Calculated properties

Task: estimate the DD-PBE0 on HSE06 geometries result for tantalum in an interstitial position (Ta_i) in beta-Si3N4 (charge +3, spin 1, about S6 symmetry, nucleus: N with 3 Si at 1.69 to 1.74 Å, 4.47 Å from the atom with the most spin, mean of 6 alike).
Answer: isotropic ¹⁴N hyperfine coupling a 0.58 MHz, axial ¹⁴N hyperfine coupling b (A∥ = a + 2b) 0.15 MHz, quadrupole coupling eQVzz/h of ¹⁴N -2.41 MHz and net spin on the atom (in its Voronoi cell) 0.003 electrons

Q: What does PBEsol on HSE06 geometries give for nitrogen on the gallium site (N_Ga) in hexagonal GaN (charge +3, spin 1/2, about Cs symmetry, nucleus: N with 4 Ga at 1.93 to 1.96 Å, 2.98 Å from the atom with the most spin, mean of 2 alike)?
A: The isotropic ¹⁴N hyperfine coupling a is 2.87 MHz, the axial ¹⁴N hyperfine coupling b (A∥ = a + 2b) is 3.24 MHz, the quadrupole coupling eQVzz/h of ¹⁴N is 0.30 MHz and the net spin on the atom (in its Voronoi cell) is 0.061 electrons.

Task: estimate the r²SCAN on HSE06 geometries result for aluminum on the nitrogen site (Al_N) in wurtzite AlN (charge 0, spin 1, about C3v symmetry, nucleus: N with 4 Al at 1.85 to 1.90 Å, 3.1 Å from the atom with the most spin, mean of 3 alike) (remark: in a test radical the isotropic part was over 25% off the all-electron value).
Answer: isotropic ¹⁴N hyperfine coupling a 1.36 MHz and axial ¹⁴N hyperfine coupling b (A∥ = a + 2b) 0.43 MHz